Simulation summary

Within r2SCAN, a Mo dopant on a Hf site (Mo_Hf) in monoclinic HfO2 (net spin moment: 1 μB for charge -3, 0 μB for charge -4, metastable defect configuration for charge -3) (remark: one charge is never the lowest (negative U); one charge would lose its carrier to a band; the host also self-traps holes; such energies were too low in their lab check) is found to have a vertical emission energy for radiative hole capture at charge state -4 of 3.88 eV.